Computed values

At the r2SCAN+rVV10 level, a free-standing (101) film of 6 cation layers cut from tetragonal (P42/nmc) Hf0.5Zr0.5O2 (indexed on a 3.6 × 3.6 × 5.2 Å cell, Hf and Zr in alternate planes, 1×2 cell, bare, doped with 1 Si for Hf per 90 Å² cell, dopants in the middle layers) (remark: not checked against measurements; its sign can depend on which middle layer the dopants took) shows a doping-induced shift in the vacuum-level offset (high-E_vac side minus low-E_vac side, as assigned before doping) of -0.03 eV. According to PBEsol ΔSCF on r2SCAN+rVV10 geometries, a C atom (bonded to 3 H and Si; C-Si 1.85 Å; one of 2 alike) of intact adsorbed SiMe3(NMe2) on bare Si(111), with adatoms and rest atoms (2×2) (coverage 0.65 per nm²) (remark: not checked against measurements; the real surface's full reconstruction is left out) has a XPS chemical shift of C 1s with respect to C bonded to 3 H and one Si in gaseous (dimethylamino)trimethylsilane of 0.02 eV. At the optB88-vdW//rev-vdW-DF2 level, HI* → H* + I* on F-precovered Mo(110) (10.7 F/nm²) (slab cell with a surface area of 1.12 nm²) (remark: not checked against measurements; an adsorbed state may be short-lived; the layer rearranges into a higher form than its reference, and a lower one may exist; the layer has a lower arrangement that the search missed) shows an energy change of the surface reaction, each species adsorbed on its own of -2.11 eV. According to ωB97X-D3(BJ), the transition state of the gas-phase reaction Al(CH3CH(CH3)O)(CH3)2 + SiCl(OSiH3)3 → Al(CH3CH(CH3)O)(CH3)Cl + Si(CH3)(OSiH3)3 (singlet path; second reactant: a molecular model of a chloride; surface modeled: silica) (remark: another of the model's groups binds in the highest saddle, which may lie too low) has a length of the developing silicon–carbon bond of 1.89 Å and a BO_Mayer(Si–C) of the forming bond of 1.10. At the harmonic transition-state theory on RPBE//rev-vdW-DF2 level, the reaction SiH3N(CH3)2* → N(CH3)2* + SiH3* on Ni-terminated δ-Ni2Si(100) (axes b < a < c) precovered with 3.8 N(CH3)2 per nm² (1.05 nm² cell) (remark: the barrier may be too high, as the path starts above the reactants' lowest state; the layer rearranges into a higher form than its reference, and a lower one may exist; may be too fast, as any rise to the separated fragments isn't counted) shows a common logarithm of the reaction probability per surface collision from the gas phase at 300 °C, layer blocking not included of -30.9. According to r2SCAN ΔSCF on r2SCAN+rVV10 geometries, a Si atom (in Cl5Si2; bonded to 2 Cl and Si, and to Si of the surface) of the adsorbed product of the step Si-H* + Si2Cl6 → Si-Si(SiCl3)Cl2* + HCl (SiCl3 = trichlorosilyl) on dimerized (100) surface of Si0.5Ge0.5 with (2×1) periodicity and one hydrogen atom adsorbed on each dimer atom (coverage = 0.82/nm2) (remark: its lab check passed, but had no case like this; one random arrangement of the alloy; the product may have lower forms) has a binding energy Eb of the silicon 2p3/2 level with respect to the vacuum level of the surface without adsorbates (calibrated to one measured line) of 106.24 eV, a Si 2p3/2 core-level shift with respect to the substrate line of 2.29 eV, a Si 2p3/2 CLS in the initial-state approximation, relative to the substrate peak of 1.50 eV and a Si 2p3/2 core-level shift from the substrate line (final-state part only) of 0.79 eV. At the rev-vdW-DF2 level, Rh(acac)(cod) adsorbed on Rh(211) precovered with 1.1 acac per nm² (1.78 nm² cell, acac: acetylacetonate, cod: 1,5-cyclooctadiene) shows a total net Bader charge summed over the adsorbate atoms of -0.41 e, a ΔΦ_ads of -0.66 eV and a highest adsorbate normal-mode frequency (harmonic approximation) of 3088 cm^-1. According to HSE06+D3(BJ), a near-interfacial O-DB (backed by 2 Al, H added) in the amorphous Al2O3/1L-WSe2 stack (1.5 Å into the a-Al2O3 from interface 1) (remark: one site in one model; includes a wider rearrangement of the stack; a lower structure may be missing; not checked against measurements) has an energy gain on capture of a free H atom (positive if bound) without change of the charge state 0 of 5.32 eV. According to binary-encounter-Bethe (BEB) theory on G0W0 levels//ωB97X-D3(BJ), gaseous SiH(NH2) (name: amidohydridosilicon) (remark: not checked against measurements) has an electron kinetic energy at the ionisation cross-section peak (E_peak) of 61 eV. According to harmonic transition-state theory on r2SCAN+rVV10//rev-vdW-DF2, N2H4* dissociation to 2 NH2* on the Ru(0001) surface covered with 5.9 CH3 per nm² (slab cell with a surface area of 1.02 nm²) (remark: the same calculation in rev-vdW-DF2 missed its lab check on clean surfaces' barriers) has a decadic logarithm of the forward rate coefficient in s⁻¹ at 200 °C of 10.0, a decadic logarithm of the forward rate coefficient in s⁻¹ at 300 °C of 10.5, a decadic logarithm of the forward rate coefficient in s⁻¹ at 400 °C of 10.9 and a log10 of the reverse rate constant in s⁻¹ at 300 °C, per site at unit coverages of -4.6. According to PBEsol on r2SCAN geometries, Sc solute in copper (Fm-3m, no. 225) (remark: the same calculation in r2SCAN missed its lab check on differences between solutes) has an equilibrium activation energy for diffusion by the vacancy mechanism, relative to its most stable site of 1.71 eV. According to r2SCAN meta-GGA, an O atom (neighbours Ga at 1.81 Å (which has 4 O), Zn at 1.93 Å (4 O), Ga at 1.93 Å (5 O); 3.43 Å from the defect) at an O vacancy (charge +2; the missing O was bonded to 2 Ga and 1 Zn; nearest metals Ga at 1.9 Å, Ga at 2.0 Å, Zn at 2.0 Å, Zn at 3.2 Å and Ga at 3.3 Å) in amorphous gallium-zinc oxide (2:1 Ga:Zn) (remark: such values missed their lab check; a learned potential made the glass; includes a lasting rearrangement of the glass) has a ¹⁷O quadrupole coupling C_Q (eQV_zz/h) of 5.44 MHz and a η (EFG) of 0.31.